Computed values

We ran DFT-PBEsol on orthorhombic TaTiMo5Pd (Immm, no. 71) and found that its electronic DOS in a window of about ±0.2 eV centered on the Fermi energy is 0.962 states/eV per atom. We ran DFT-r2SCAN on rhombohedral Sr2PtCd (R3m, no. 160) and found that its electronic DOS in a window of about ±0.2 eV centered on the Fermi energy is 0.567 states/eV per atom. When orthorhombic Sn6SiGe3 (Imm2, no. 44) (at 1 GPa) is calculated with r2SCAN+SOC, the electronic DOS in a window of about ±0.2 eV centered on the Fermi energy is 0.065 states/eV per atom. When CaYB2S6 (R-3) (at 1.5 GPa) is calculated with TM, the electronic DOS in a window of about ±0.2 eV centered on the Fermi energy is 0.709 states/eV per atom. When WPd7 (Fm-3m) is calculated with optB88-vdW, the electronic DOS in a window of about ±0.2 eV centered on the Fermi energy is 1.023 states/eV per atom. When Ni2N (P42/mnm) is calculated with DFT-PBEsol, the electronic DOS in a window of about ±0.2 eV centered on the Fermi energy is 1.082 states/eV per atom. We ran HSE12s+SOC on HfZrRh4 (F-43m) and found that its electronic DOS in a window of about ±0.2 eV centered on the Fermi energy is 0.892 states/eV per atom. When trigonal Fe2Pd (P-3m1, no. 164) is calculated with DFT-HSE06, the electronic DOS in a window of about ±0.2 eV centered on the Fermi energy is 0.384 states/eV per atom, the spin polarization near the Fermi level is -28.85 % and the highest spin moment of any atom is 3.451 Bohr magnetons. We ran DFT-PBEsol on cubic Nb2TaMo (Fm-3m, no. 225) (on the lattice of Nb2WMo) and found that its electronic DOS in a window of about ±0.2 eV centered on the Fermi energy is 1.006 states/eV per atom and its average vF is 6.285 10⁵ m/s. When orthorhombic NbWCu2Rh2 (Imm2, no. 44) is calculated with DFT-HSE06, the electronic DOS in a window of about ±0.2 eV centered on the Fermi energy is 0.739 states/eV per atom. When orthorhombic SrAg2GeO4 (I222, no. 23) is calculated with DFT-PBEsol, the electronic DOS in a window of about ±0.2 eV centered on the Fermi energy is 0.042 states/eV per atom. When monoclinic Ti2Ni2Zn3 (C2/m, no. 12) (on the lattice of Hf2Ni2Zn3) is calculated with DFT-r2SCAN, the electronic DOS in a window of about ±0.2 eV centered on the Fermi energy is 0.638 states/eV per atom. We ran WC on orthorhombic Nb2Pd4InGa (Pmmm, no. 47) and found that its electronic DOS in a window of about ±0.2 eV centered on the Fermi energy is 0.656 states/eV per atom. When hexagonal close-packed lutetium is calculated with DFT-HSE06, the electronic DOS in a window of about ±0.2 eV centered on the Fermi energy is 1.555 states/eV per atom and the average vF is 3.161 10⁵ m/s. We ran DFT-PBEsol on inverse Heusler Ti2FeGa (F-43m, no. 216) (+2.4% uniaxial strain along [111], other dimensions held) and found that its electronic DOS in a window of about ±0.2 eV centered on the Fermi energy is 1.669 states/eV per atom, its average vF is 1.471 10⁵ m/s, its strain energy Es is 4.618 meV per atom and its σ (uniaxial, tension positive) is 4.932 GPa. When tetragonal TiRu2Ni (I-4m2, no. 119) is calculated with DFT (LDA), the electronic DOS in a window of about ±0.2 eV centered on the Fermi energy is 1.006 states/eV per atom and the average vF is 3.209 10⁵ m/s. We ran rev-vdW-DF2 on hexagonal CaNiSi2 (P63/mmc, no. 194) (+2% uniaxial strain along [0001], other dimensions held) and found that its electronic DOS in a window of about ±0.2 eV centered on the Fermi energy is 0.312 states/eV per atom. We ran r2SCAN+SOC on orthorhombic Ca2GdIr (Cmcm, no. 63) and found that its electronic DOS in a window of about ±0.2 eV centered on the Fermi energy is 0.600 states/eV per atom, its highest spin moment of any atom is 6.884 Bohr magnetons and its maximum absolute local orbital moment is 0.022 Bohr magnetons. When tetragonal Y2Pt4ZnPb3 (P-4m2, no. 115) is calculated with DFT-PBEsol, the electronic DOS in a window of about ±0.2 eV centered on the Fermi energy is 0.500 states/eV per atom. We ran DFT-PBEsol on hexagonal Zr2PbP (P63/mmc, no. 194) (-1.5% biaxial strain in the (10-10) plane, other dimensions held) (remark: doubtful: the average over energy may be far from the value at the Fermi level itself, and can even change the other way) and found that its electronic DOS in a window of about ±0.2 eV centered on the Fermi energy is 0.681 states/eV per atom. When tetragonal Zr2RuGe2 (P4/mbm, no. 127) (-1% uniaxial strain along [110]) is calculated with HSEsol, the electronic DOS in a window of about ±0.2 eV centered on the Fermi energy is 0.224 states/eV per atom, the strain energy Es is 1.647 meV per atom and the σ (uniaxial, tension positive) is -3.096 GPa. We ran DFT-HSE06 on tetragonal Hf2PdAs4 (P-4m2, no. 115) (+2.25% shear strain between [110] and [001]) and found that its electronic DOS in a window of about ±0.2 eV centered on the Fermi energy is 0.255 states/eV per atom. When tetragonal Rb2Al2PbSn (P4mm, no. 99) (on the lattice of Rb2In2PbSn) is calculated with DFT-HSE06 (remark: doubtful), the electronic DOS in a window of about ±0.2 eV centered on the Fermi energy is 0.310 states/eV per atom. We ran DFT-PBEsol on orthorhombic AlBiS (Cmc21, no. 36) and found that its electronic DOS in a window of about ±0.2 eV centered on the Fermi energy is 0.129 states/eV per atom. When rhombohedral Ge3PbC6 (R3m, no. 160) is calculated with rev-vdW-DF2, the electronic DOS in a window of about ±0.2 eV centered on the Fermi energy is 0.114 states/eV per atom. When trigonal TaVSi3C5 (P3m1, no. 156) is calculated with DFT-r2SCAN, the electronic DOS in a window of about ±0.2 eV centered on the Fermi energy is 0.287 states/eV per atom. When Heusler FeCo2Ge (Fm-3m, no. 225) (+2% biaxial strain in the (001) plane) is calculated with mBEEF, the electronic DOS in a window of about ±0.2 eV centered on the Fermi energy is 0.167 states/eV per atom, the average vF is 9.140 10⁵ m/s, the spin polarization near the Fermi level is 83.88 %, the highest spin moment of any atom is 3.087 Bohr magnetons, the strain energy Es is 7.042 meV per atom and the mean in-plane normal stress in the tension-positive convention is 5.207 GPa. We ran SCAN+rVV10 on D03 Cu3Al (+0.75% biaxial strain in the (110) plane) and found that its electronic DOS in a window of about ±0.2 eV centered on the Fermi energy is 0.253 states/eV per atom, its average vF is 12.24 10⁵ m/s, its strain energy Es is 0.327 meV per atom and its mean in-plane normal stress in the tension-positive convention is 2.103 GPa. When cubic WIrNi4 (F-43m, no. 216) (-1% biaxial strain in the (001) plane) is calculated with LAK, the electronic DOS in a window of about ±0.2 eV centered on the Fermi energy is 1.011 states/eV per atom. We ran N12 on tetragonal Hf2ZrCo3 (P4/mmm, no. 123) and found that its electronic DOS in a window of about ±0.2 eV centered on the Fermi energy is 1.092 states/eV per atom, its spin polarization near the Fermi level is -15.05 %, its highest spin moment of any atom is 0.565 Bohr magnetons, its magnetocrystalline anisotropy energy (MAE, easy axis positive) is -0.004 meV per atom, its magnetocrystalline anisotropy energy per unit volume (positive values favor an easy axis) is -0.046 MJ/m³ and its orbital part of the moment on the most strongly magnetic element is 0.034 Bohr magnetons. We ran SOGGA on tetragonal MgPt4Zn3 (I4/mmm, no. 139) (+2.4% biaxial strain in the (100) plane) and found that its electronic DOS in a window of about ±0.2 eV centered on the Fermi energy is 0.236 states/eV per atom, its strain energy Es is 10.89 meV per atom and its mean in-plane normal stress in the tension-positive convention is 4.817 GPa. When tetragonal Nb3Mo2Cu (P4/mmm, no. 123) is calculated with DFT-HSE06, the electronic DOS in a window of about ±0.2 eV centered on the Fermi energy is 0.666 states/eV per atom.